crystal & symmetry & method & cell volume per atom [Å^3/atom] \\
\hline
TaTiC & P3m1, no. 156 & DFT (r2SCAN) & 13 \\
ordered InP0.75Sb0.25 & I-42m, no. 121 & DFT (LDA) & 27 \\
TaTi2C2N & P-3m1, no. 164 & DFT (r2SCAN) & 10 \\
ordered Zn0.75Cd0.25O & Pm-3m, no. 221 & DFT (PBE) & 11 \\